DFT results

Compound	Symmetry	Case	Functional	Remark	Result
trigonal OSn2Ti6	P-3m1, no. 164	-	DFT (PBEsol)	-	incompressibility 139 GPa
hexagonal LaMgZn(10-10) slab	P-62m, no. 189	19.1 Å film	DFT (r2SCAN)	-	E_vac − EF 2.7 eV
cubic AlMn2Mo	Fm-3m, no. 225	neutral Mo antisite on the Mn site, 32-atom cell	DFT (PBEsol)	-	density of states within about 0.4 eV of the Fermi energy 0.851 states/eV per atom; spin polarization around the Fermi energy -41.92 %; net spin magnetic moment per cell 8.748 Bohr magnetons; maximum site-projected spin moment 0.822 Bohr magnetons
orthorhombic Ga4La3Pt4	Immm, no. 71	-	optB88-vdW	doubtful: it includes the strain energy of another functional's geometry	enthalpy of formation -0.9 eV/atom
tetragonal Hf3Mn4Ta	P4/mmm, no. 123	Bi-on-Ta substitution, 1 in 4	DFT (r2SCAN)	-	unit cell dimension a 3.143 Å; cell length c 12.60 Å; average distance from the dopant site to its 8 nearest neighbors 2.731 Å; volumetric strain based on volume per atom 1.013 %
tetragonal BiInMgSn(1 1 0) slab	P4mm, no. 99	12.2 Å film	DFT (r2SCAN)	-	density of states within about 0.2 eV of the Fermi energy 0.438 states/eV per atom
hexagonal Na8SbSe7	P-6m2, no. 187	close pair	DFT (r2SCAN)	-	net spin magnetic moment per cell 2 Bohr magnetons; maximum site-projected spin moment 0.358 Bohr magnetons
ZnSnSb2	I-42d	P substituting for Sb, 1 in 16	DFT (PBEsol)	-	theoretical energy gap between occupied and unoccupied states 0.000 eV